Calculated properties

compound; system; functional; remark; result
two-atom system of uncharged Be and Zr in free space; lowest-lying state found, central collision (b = 0), energy in the centre-of-mass frame; scalar-relativistic LDA; not checked against measurements; "classical turning point at 1000 eV 0.3486 Å; classical turning point at 3000 eV 0.2058 Å"
two-atom system of uncharged S and Zr in free space; lowest-lying state found, central collision (b = 0), energy in the centre-of-mass frame; scalar-relativistic LDA; not checked against measurements; "classical turning point at 1000 eV 0.531 Å; classical turning point at 3000 eV 0.3597 Å"
two-atom system of uncharged P and Cd in free space; lowest-lying state found, central collision (b = 0), energy in the centre-of-mass frame; scalar-relativistic r²SCAN; not checked against measurements; "classical turning point at 1 eV 1.998 Å; classical turning point at 3 eV 1.817 Å; classical turning point at 10 eV 1.566 Å; classical turning point at 30 eV 1.302 Å; classical turning point at 100 eV 1.020 Å; classical turning point at 300 eV 0.793 Å"
two-atom system of uncharged Nb and Ru in free space; lowest-lying state found, central collision (b = 0), energy in the centre-of-mass frame; scalar-relativistic r²SCAN; not checked against measurements; "classical turning point at 1000 eV 0.675 Å; classical turning point at 3000 eV 0.4782 Å"
two-atom system of uncharged Na and Mg in free space; lowest-lying state found, central collision (b = 0), energy in the centre-of-mass frame; scalar-relativistic LDA; not checked against measurements; "classical turning point at 1 eV 2.179 Å; classical turning point at 3 eV 1.804 Å; classical turning point at 10 eV 1.334 Å; classical turning point at 30 eV 1.036 Å; classical turning point at 100 eV 0.785 Å; classical turning point at 300 eV 0.539 Å"
two-atom system of uncharged Rh and Xe in free space; lowest-lying state found, central collision (b = 0), energy in the centre-of-mass frame; scalar-relativistic LDA; not checked against measurements; "classical turning point at 1000 eV 0.718 Å; classical turning point at 3000 eV 0.519 Å"
an isolated pair of neutral F and Sn atoms; lowest electronic state found, head-on collision, by centre-of-mass energy; scalar-relativistic PBE0; not checked against measurements; "classical turning point at 1 eV 1.472 Å; classical turning point at 3 eV 1.426 Å; classical turning point at 10 eV 1.319 Å; classical turning point at 30 eV 1.162 Å; classical turning point at 100 eV 0.934 Å; classical turning point at 300 eV 0.698 Å"